First-principles data

formula; symmetry; case; functional; remark; result
silyl-transfer reaction TaCl5 + Si2Cl6 → Ta(SiCl3)Cl4 + SiCl4 in the gas phase; -; -; r²SCAN-D4//ωB97X-D3(BJ); not checked against measurements; Δ_rH(298 K) 39.2 kJ/mol
N DB with two Al back bonds and one Ga back bond near the Si3N4/Al0.25Ga0.75N interfaces on the polar faces; -; 0.8 Å into the Al0.25Ga0.75N from interface 2, the N face, (000-1), of Al0.25Ga0.75N against Si3N4, total charge 0, reaction: N-H + H′2 → N-H′ + HH′; r2SCAN; "one path at one site in one model; an end point may not be fully relaxed; the path dips below its end; not checked against measurements"; final-state energy E_FS measured from the neutral passivated site and gas-phase H2 at infinite separation 0.35 eV
clean Si0.75Ge0.25(001)-2×1; -; band of the symmetric stretch of H bonded to two Si (one mode per cell) at the reacting site after the step Si2H6(g) → Si2H5* + H* (at the two atoms of one dimer (bare Si and bare Si)), in-plane cell area of 2.4 nm²; r²SCAN+rVV10; the product may have lower forms; "ω_harm 1002 cm⁻¹; vibrational wavenumber in the harmonic approximation with hydrogen exchanged for deuterium 719 cm⁻¹"
Ne + Nb system (two neutral atoms in free space); -; lowest state found, head-on (180° c.m. scattering), c.m. energies; scalar-relativistic CCSD(T); not checked against measurements; "turning-point distance for a collision energy of 1 eV 1.960 angstrom; turning-point distance for a collision energy of 3 eV 1.729 angstrom; turning-point distance for a collision energy of 10 eV 1.459 angstrom; turning-point distance for a collision energy of 30 eV 1.198 angstrom; turning-point distance for a collision energy of 100 eV 0.903 angstrom; turning-point distance for a collision energy of 300 eV 0.679 angstrom"
RhCl(CO) adsorbed on Rh(111) already carrying 4.0 I adatoms per square nanometre; -; in-plane cell area 1.01 nm²; optB88-vdW//rev-vdW-DF2; the same calculation in rev-vdW-DF2 missed its lab check on clean surfaces; "formation energy referenced to solid Rh and gas-phase CH4, H2O, HCl and H2 0.50 eV; ΔE_ads relative to the clean surface (positive = weaker adsorption) 0.25 eV"
rutile-phase TiO2 with 4 substitutional Hf on the Ti sublattice per 8-formula-unit supercell; -; Cm (No. 8), one SQS, σ_ij = 0, ideal rutile frame with a ≤ b; PBEsol on r²SCAN+rVV10 geometries; this method missed its lab check; "ion-clamped dielectric constant in the a direction 5.67; clamped-ion permittivity along the b axis 5.67; high-frequency relative permittivity parallel to the c axis 6.59"
amorphous MoO3 with an OH density of 4.1 nm⁻², as a model of native Mo oxide; -; "reaction C3H9OSi* + H2 → C3H10OSi + H* at a full inhibitor layer of (dimethylamino)trimethylsilane (bound by SiMe3(NMe2) + H* → SiC3H9* + C2H7N; 2.7 per nm²), surface cell area 1.46 nm², p = 10 Pa"; transition-state theory on ωB97M-V//r²SCAN+rVV10; "r2SCAN+rVV10 missed its lab check on layers' densities and losses; a higher saddle may lie on the way; one patch of a glass that a learned potential made"; log10(k_−1/s⁻¹) for the reverse step at 250 °C 4.5
interstitial hydrogen in amorphous indium gallium zinc oxide (In:Ga:Zn = 3:1:1); -; -; DD-PBE0; "a learned potential made the glass; not checked against measurements"; σ[ε(+1/-1)] across samples (lowest-energy site for each q, only the hydride for q = -1) 0.10 eV
Ir(111) surface reaction between an adsorbed hfac ligand and CH3CH2OH* that produces H(hfac)* and CH3CH2O*; -; Hhfac: hexafluoroacetylacetone (enol), hfac: hexafluoroacetylacetonate; harmonic transition-state theory on r²SCAN+rVV10//rev-vdW-DF2; the same calculation in rev-vdW-DF2 missed its lab check on barriers; log₁₀(k_−1/s⁻¹), reverse step, per site with θ = 1 for each reacting adsorbate, T = 300 °C 13.0
amorphous InGaZnO4 with a low mass density of 5.53 g cm⁻³; -; "O atom (bonded to 1 Ga and 2 Zn; 2.98 Å from the defect) at interstitial H (charge -1; as H on metal; nearest metals Zn at 1.7 Å, Zn at 1.7 Å, Ga at 3.3 Å, Zn at 3.5 Å and In at 3.7 Å)"; r2SCAN; "such values missed their lab check; a learned potential made the glass; usually not the lowest form at this charge"; "nuclear quadrupole coupling constant C_Q of ¹⁷O 4.69 MHz; EFG asymmetry parameter η 0.52"
gaseous AuMe(NH3)⁺; -; doublet, cation of: ammine(methyl)gold; ωB97X-D3(BJ); -; "Au–C distance 2.069 angstrom; Au–N distance 2.172 angstrom; C–Au–N valence angle 180 °"
the reaction Al(CH2CHCH2)I* → Al(CH2CHCH2)* + I* on Al/Rh-terminated RhAl(110); -; -; rev-vdW-DF2; this method puts whole depositions too far uphill; surface reaction energy ΔE, each adsorbate in its own cell -0.21 eV
beta-silicon nitride; P63/m; C_{N}, N position 2c on the triad axis, defect charge -1, n_defect = 1 × 10²⁰ cm⁻³, carrier–phonon scattering omitted, orientation-averaged; r²SCAN + T-matrix and Boltzmann transport; "this method missed its lab check on dopants that give free carriers; the defect's scattering is probably a little low; the change in the bonds probably reaches beyond the atoms calculated; this method makes the pure crystal's conductivity far too high"; excess thermal resistivity at 300 K 0.66 m K/kW
Mo at the coincidence interface of Ru(0001) with Ta-terminated WC-type TaN(0001); -; one solute atom per 1.01 nm², matched at 16:13 surface cells, rotated by 13.9°, TaN strained by 2.2% and 2.2%; r2SCAN; "not checked against measurements; an idealized interface, with no sites tried inside the TaN"; E_seg,min (from a bulk Ru substitutional site, negative if bound) -0.12 eV
RuO(tmm) adsorbed on Ru(10-11); -; tmm: trimethylenemethane; rev-vdW-DF2; -; "sum of net atomic Bader charges over the adsorbate -1.00 e; work-function difference between the surface with and without the adsorbate, one adsorbate per 0.93 nm² -0.75 eV; wavenumber of the stiffest harmonic adsorbate mode 3016 cm⁻¹"
Ta(NtBu)(NMe2)3 adsorbed on hydroxylated α-Al2O3(0001), with 15.3 bridging OH per nm²; -; molecularly adsorbed at 0.73 per nm²; r²SCAN+rVV10; not checked against measurements; E_ads (negative for stable adsorption) -1.14 eV